formula	symmetry	system	theory	result	observed
orthorhombic AlIn3Sr4	Pmm2	+2.4% shear deformation between [100] and [001]	BEEF-vdW	calculated E_g 0.00 eV	-
monoclinic Pt2SnSe6	C2/m	uniaxial strain ∥ [010]: +1%	HSE06+D3(BJ)	calculated E_g 0.93 eV	-
rhombohedral LaFeO3	R-3c	-2% uniaxial strain along [11-20]	HSE06 hybrid DFT	magnetic moment per atom 1.00 Bohr magnetons per atom	unstrained LaFeO3 (orthorhombic perovskite, Pnma): saturation moment per atom = 0.0088 μB (single crystal, in a saturating field, weak ferromagnetic moment of canted antiferromagnet, bulk)
trigonal AgOsTaO6	P312	(0001) in-plane biaxial strain of +2%, no out-of-plane cell relaxation	r2SCAN meta-GGA	average nearest-neighbor distance 2.013 Å; minimum distance from Ag to its nearest neighbors 2.418 Å; largest Ag–ligand distance in the first coordination shell 2.418 Å	-